We ran r2SCAN+rVV10 on triclinic LiIn(IO3)4 (space group #2) and found that its 11 component of the elastic stiffness tensor in Voigt notation is 61.3 GPa, its 12 component of the elastic stiffness tensor in Voigt notation is 27.2 GPa, its 13 component of the elastic stiffness tensor in Voigt notation is 21.1 GPa, its 22 component of the elastic stiffness tensor in Voigt notation is 73.6 GPa, its 23 component of the elastic stiffness tensor in Voigt notation is 28.8 GPa and its 33 component of the elastic stiffness tensor in Voigt notation is 83.0 GPa.

We ran r2SCAN+rVV10 on monoclinic C8H14CuN4O6 (space group #4) and found that its 11 component of the elastic stiffness tensor in Voigt notation is 46.3 GPa, its 12 component of the elastic stiffness tensor in Voigt notation is 13.9 GPa, its 13 component of the elastic stiffness tensor in Voigt notation is 24.1 GPa, its 22 component of the elastic stiffness tensor in Voigt notation is 35.9 GPa, its 23 component of the elastic stiffness tensor in Voigt notation is 15.5 GPa and its 33 component of the elastic stiffness tensor in Voigt notation is 35.7 GPa.

When AgZn3Ga12 (space group C2/m) is calculated with r2SCAN meta-GGA (remark: elastically unstable), the 44 component of the elastic stiffness tensor in Voigt notation is 21.1 GPa, the 55 component of the elastic stiffness tensor in Voigt notation is 24.3 GPa, the 66 component of the elastic stiffness tensor in Voigt notation is -1.3 GPa, the 15 component of the elastic stiffness tensor in Voigt notation is -0.2 GPa, the 25 component of the elastic stiffness tensor in Voigt notation is -0.1 GPa and the 35 component of the elastic stiffness tensor in Voigt notation is -0.7 GPa.

When monoclinic Sc2Pt2Ga3Al (space group #8) is calculated with r2SCAN meta-GGA, the 11 component of the elastic stiffness tensor in Voigt notation is 230 GPa, the 12 component of the elastic stiffness tensor in Voigt notation is 84.4 GPa, the 13 component of the elastic stiffness tensor in Voigt notation is 78.3 GPa, the 22 component of the elastic stiffness tensor in Voigt notation is 221 GPa, the 23 component of the elastic stiffness tensor in Voigt notation is 119 GPa and the 33 component of the elastic stiffness tensor in Voigt notation is 159 GPa.

When monoclinic K2Se2O7 (space group #15) is calculated with r2SCAN meta-GGA, the 46 component of the elastic stiffness tensor in Voigt notation is -2.1 GPa.

When rhombohedral ABBF (space group #146) is calculated with r2SCAN+rVV10, the 11 component of the elastic stiffness tensor in Voigt notation is 243 GPa, the 12 component of the elastic stiffness tensor in Voigt notation is 69.9 GPa, the 13 component of the elastic stiffness tensor in Voigt notation is 23.0 GPa, the 33 component of the elastic stiffness tensor in Voigt notation is 34.6 GPa, the 44 component of the elastic stiffness tensor in Voigt notation is 22.0 GPa and the 14 component of the elastic stiffness tensor in Voigt notation is 10.8 GPa.

We ran r2SCAN+rVV10 on monoclinic C4H6CuN6Na2O4 (space group #13) and found that its 11 component of the elastic stiffness tensor in Voigt notation is 61.7 GPa, its 12 component of the elastic stiffness tensor in Voigt notation is 16.6 GPa, its 13 component of the elastic stiffness tensor in Voigt notation is 11.8 GPa, its 22 component of the elastic stiffness tensor in Voigt notation is 48.6 GPa, its 23 component of the elastic stiffness tensor in Voigt notation is 9.3 GPa and its 33 component of the elastic stiffness tensor in Voigt notation is 38.7 GPa.

When monoclinic CrTaTe4 (space group #12) is calculated with r2SCAN+rVV10, the 11 component of the elastic stiffness tensor in Voigt notation is 33.8 GPa, the 12 component of the elastic stiffness tensor in Voigt notation is 20.3 GPa, the 13 component of the elastic stiffness tensor in Voigt notation is 18.2 GPa, the 22 component of the elastic stiffness tensor in Voigt notation is 91.1 GPa, the 23 component of the elastic stiffness tensor in Voigt notation is 12.0 GPa and the 33 component of the elastic stiffness tensor in Voigt notation is 73.2 GPa.